Simulation summary

Crystal & Space group & Case & Functional & Remark & Result \\
\hline
AlEt3 adsorbed on Si(100)-(2×1), with one OH and one H on each dimer, and every OH on the same side of the row & - & not dissociated, surface concentration 0.85E14 cm-2 & r2SCAN+rVV10 & not checked against measurements; counts from the monomer, though the vapour can be largely dimers & adsorption energy (negative if bound) -1.42 eV \\
the reaction CH2N* → CH2* + N* on N/Ti-terminated TiN(100) & - & - & RPBE//rev-vdW-DF2 & a much lower path may exist & energy barrier for the surface reaction from the adsorbed initial state 2.99 eV \\
reactant complex of the gas-phase oxidative addition Mo(CH2CHCH2)Cp(CO) + NH3 → MoH(CH2CHCH2)(NH2)Cp(CO) & - & spin multiplicity 1 & PBE0-D3(BJ)//ωB97X-D3(BJ) & not checked against measurements & ΔH_298 with respect to the isolated reactants -117.3 kJ mol⁻¹ \\
amorphous Ta₂O₅ surface with an OH density of 4.7 nm⁻² & - & reaction O-H* + Ru(EtCp)2 → O-Ru(EtCp)* + EtCpH (Ru(EtCp)2 = bis(ethylcyclopentadienyl)ruthenium) at a full inhibitor layer of bis(dimethylamino)dimethylsilane (bound by SiMe2(NMe2)2 + H* → SiC4H12N* + C2H7N; 3.1 per nm²), less one molecule per cell,, 10 Pa gas pressure, 1.27 nm² cell & transition-state theory on ωB97M-V//r2SCAN+rVV10 & not checked against measurements; one patch of a glass that a learned potential made; the slab has a lower form; with estimated vibrations & Arrhenius activation energy for product desorption into the gas phase at 250 °C 1.21 eV; log10 of the desorption rate constant of the gaseous product in s⁻¹ at 250 °C 8.0 \\
gaseous TiCl(NMe2) & - & name: chloro(dimethylamido)titanium & ωB97X-D3(BJ) & - & zero-point energy 2.257 eV \\
gas-phase reaction CoCp(cod) → CoCp + cod & - & cod: 1,5-cyclooctadiene & CCSD(T)//PBE0-D3(BJ) & not checked against measurements; the program warned about an electronic state & bond dissociation enthalpy at 298 K 340.7 kJ mol⁻¹ \\
the gas-phase dissociative electron attachment e⁻ + InMe3(NMe3) → InMe3⁻ + NMe3 & - & - & ωB97M-V//ωB97X-D3(BJ) & not checked against measurements & thermochemical threshold at 0 K 0.63 eV \\
bare Mo(110) & - & reaction MoCl5 → MoCl4* + Cl* at a full inhibitor layer of 1-hexyne (bound by BuCCH → C6H9* + ½ H2; 5.9 per nm²), less one molecule per cell,, 1.54 nm² cell, gas at 10 Pa & transition-state theory on rev-vdW-DF2//r2SCAN+rVV10 & not checked against measurements; from a constrained structure, not a true saddle; other bonds change too; the inhibitors move aside, over an unknown barrier; the rate leaves out the wait in a deeper state, so may be far too fast; the top may be a constrained point on the way into the layer; with estimated vibrations & log10 of the reverse rate constant in s⁻¹ at 400 °C 0.6 \\
amorphous In-Zn oxide (In:Zn = 1:3) & - & Zn atom (neighbours O at 1.95, 1.98 and 2.04 Å; nearest metal Zn at 2.81 Å; 1.84 Å from the defect) with the most spin in its sphere at an O vacancy (charge +1; the missing O was bonded to 2 In and 2 Zn; nearest metals Zn at 1.8 Å, In at 2.1 Å, Zn at 2.2 Å, In at 2.9 Å and Zn at 3.0 Å) & HSE06 on r2SCAN geometries & a learned potential made the glass; it may ionize in a larger cell; this form is never the stable one in HSE06 & s-projected atomic spin population (PAW sphere) 0.067 electrons; p spin population ρp inside the atom's PAW sphere 0.050 electrons; on-site d spin population (PAW sphere) -0.002 electrons \\
wurtzite CoO(0001) with 5.7 bridging OH per nm² (a model of native cobalt oxide) & - & tetrakis(dimethylamido)hafnium adsorbed on a full inhibitor layer of acetic acid (bound by AcOH + OH* → C2H3O2* + H2O; 5.7 per nm²), less one molecule per cell,, simulation cell cross-section 1.40 nm² & transition-state theory on rev-vdW-DF2//r2SCAN+rVV10 & not checked against measurements; this method nearly closes the oxide's gap; with estimated vibrations & log10 of the molecular desorption rate constant in s⁻¹ at 150 °C 12.1 \\
wurtzite gallium(III) nitride & No. 186 & (Sc_{Ga}–V_{Ga}) defect complex, net magnetization 1 μB (q = -2), 0 μB (q = -3) & r2SCAN & other motions may carry the capture; the carrier moves to other atoms on the way, and a lower barrier may exist; such barriers missed their lab check, and real ones can be far lower & Marcus barrier for hole capture in charge state -3 0.88 eV \\
clean Si(001)-2x1, one Ge in the nearest non-bonded like site of the top layer & - & reaction Si2H6(g) → Si2H5* + H* (dissociative adsorption) at the two atoms of one dimer (bare Si and bare Si), periodic surface cell, 2.36 nm² & transition-state theory on r2SCAN+rVV10 & this method missed its lab check on barriers & log₁₀ of the first-order rate constant for reaction from the adsorbed state, in s⁻¹, at 800 °C 10.7; log₁₀ of the first-order rate constant for reaction from the adsorbed state, in s⁻¹, at 1000 °C 10.8 \\